First-principles data

1. gas-phase dissociation TiCl3(StBu) → TiCl3 + StBu: r2SCAN-D4//ωB97X-D3(BJ) (remark: not checked against measurements) bond strength (BDE, 0 K) 2.98 eV
2. gas-phase dissociation HfF4(OMe2) → HfF3(OMe2) + F: B2GP-PLYP-D3(BJ)//ωB97X-D3(BJ) (remark: not checked against measurements) bond strength (BDE, 0 K) 7.03 eV
3. CF3CH=CF2 → CF2CHCF2 + F (gas phase), parent molecule: 1,1,3,3,3-pentafluoropropene: ωB97M-V//ωB97X-D3(BJ) (remark: not checked against measurements) bond strength (BDE, 0 K) 5.03 eV
4. gas-phase dissociation NbF4(NHMe) → NbF3(NHMe) + F: PBE0-D3(BJ)//ωB97X-D3(BJ) (remark: not checked against measurements) bond strength (BDE, 0 K) 5.24 eV
5. the gas-phase dissociation TeMe(SiH3) → TeMe + SiH3: r2SCAN-D4//ωB97X-D3(BJ) (remark: not checked against measurements) bond strength (BDE, 0 K) 2.47 eV
6. reaction RuI(CO)3(g) → RuI(CO)2(g) + CO(g): ωB97M-V//ωB97X-D3(BJ) (remark: not checked against measurements) bond strength (BDE, 0 K) 1.30 eV
7. gas-phase dissociation C5Me5H → C9H13 (SMILES CC1=C(C)C(C)=C(C)[CH]1) + CH3, parent molecule: pentamethylcyclopentadiene: PBE0-D3(BJ)//ωB97X-D3(BJ) (remark: not checked against measurements) bond strength (BDE, 0 K) 2.76 eV
8. reaction VOF2(g) → VF2(g) + O(g): B2GP-PLYP-D3(BJ)//ωB97X-D3(BJ) (remark: not checked against measurements) bond strength (BDE, 0 K) 6.08 eV
9. gas-phase dissociation Sn(hmds) → Sn + hmds, hmds: bis(trimethylsilyl)amido: ωB97M-V//ωB97X-D3(BJ) (remark: not checked against measurements; an atom's spin-orbit lowering may be too small) bond strength (BDE, 0 K) 3.22 eV
10. the gas-phase dissociation TiF → Ti + F: B2GP-PLYP-D3(BJ)//ωB97X-D3(BJ) (remark: not checked against measurements; a ground state's spin is unsure) bond strength (BDE, 0 K) 5.70 eV
11. gas-phase dissociation AlH2(SiMe3) → AlH2 + SiMe3: PBE0-D3(BJ)//ωB97X-D3(BJ) (remark: not checked against measurements) bond strength (BDE, 0 K) 2.80 eV
12. gas-phase dissociation Mg(NMe2)(OH) → Mg(NMe2) + OH: ωB97M-V//ωB97X-D3(BJ) (remark: not checked against measurements) bond strength (BDE, 0 K) 4.71 eV